TiMoN2 in P63/mmc (temperature: 300, mass of: N, mass: 48.0) was studied in Boltzmann equation in r²SCAN, with N's mass set to 48, where its average phonon linewidth-to-frequency ratio at 300 K from the r2SCAN Boltzmann transport equation with the mass of one element modified equals 0.20 %, its relative coherence contribution to the lattice thermal conductivity at 300 K (BTE, r2SCAN, one element's mass changed) equals 0.43 %, its four-phonon contribution to the total scattering rate of heat-carrying phonons at 300 K with one element's mass modified (BTE, r2SCAN) equals 9.8 % and its phonon MFP at 50% κ_L accumulation at 300 K from the r2SCAN BTE with the atomic mass of one element modified equals 48.6 nm.

Within phonons alone in PBEsol, at 300 K, with spin-orbit coupling, TlCd3Sr4 in No. 139 is found to have a phonon-limited electrical resistivity at 300 K including spin-orbit coupling of 37.72 μΩ-cm and an electron mean free path λ at 300 K (with SOC) of 5.9 nm.

Within Boltzmann equation in r²SCAN, HgBaO2 in No. 166 is found to have a coherence fraction κ_C/(κ_P + κ_C) at 300 K from r2SCAN BTE calculations of 1.64 %, a κ_ph anisotropy ratio (max/min, 300 K, r2SCAN-BTE) of 1.67, a lowest directional κ_L at 300 K (r2SCAN, phonon BTE) of 5.91 W/m-K, a mean phonon Γ/ω at 300 K (r2SCAN BTE) of 3.51 % and a directionally averaged lattice contribution to the thermal conductivity at 300 K (DFT, r2SCAN) of 7.2 W/m-K.

The (21-31) face of Zr3Pb4TeO13 in No. 160 was studied in r²SCAN+rVV10 (remark: may be polar), where its surface energy γ equals 1.27 J m-2.

Within HSE06, Mo5CaO8 in No. 14 is found to have a magnetization M of 0.00 Bohr magnetons per atom.

Within r²SCAN, the (3 1 0) face of PbLa3C in No. 221 (remark: perhaps lowered by a distortion) is found to have a surface energy γ of 0.89 J m-2.

chalcopyrite GaCuTe2 in No. 122 (temperature: 300) was studied in PBEsol, where its phonon thermal conductivity κ_ph in the best heat-conducting direction at 300 K (Boltzmann transport, PBEsol functional) equals 12.95 W/m-K, its average κ_L at 300 K without isotope scattering (PBEsol, phonon BTE) equals 13.22 W/m-K, its 4ph share of the total scattering rate of heat-carrying phonons in a PBEsol phonon BTE calculation at 300 K equals 17.1 %, its mean free path at which the normalised cumulative κ_ph reaches 0.5 at 300 K in PBEsol BTE calculations equals 188.3 nm, its κ_L along a at 300 K (PBEsol, phonon BTE) equals 12.95 W/m-K and its κ_ph,b (300 K, PBEsol BTE) equals 12.95 W/m-K. In the lab, it shows a thermal conductivity of 0.064 W/(cm K) (chalcopyrite).

Ni2Fe5 in No. 166 was studied in r²SCAN, where its magnetization M equals 2.23 Bohr magnetons per atom.